First-principles data

HSE06 ΔSCF on r²SCAN+rVV10 geometries run on hydroxylated (1̄11) surface of monoclinic ZrO₂ with 4.5 bridging OH groups per nm², surface O atom (bonded to 3 Zr, and to Zr of the adsorbate; 0.9 Å below the adsorbate-free surface's top heavy atom) beside the adsorbed product of the step O-Zr(C5H5)(NMe2)2* + O3 → O-Zr(NMe2)2(C5H5O3)* (earlier: ZrCp(NMe2)3 binds at O-H and loses NMe2 as HNMe2), adsorption density 0.75 nm⁻² (remark: its lab check passed, but had no case like this; the product may have lower forms) finished: O 1s XPS binding energy referred to the vacuum level of the surface before adsorption and calibrated to a single measured peak = 534.68 eV, O 1s core-level shift with respect to the substrate line = 0.05 eV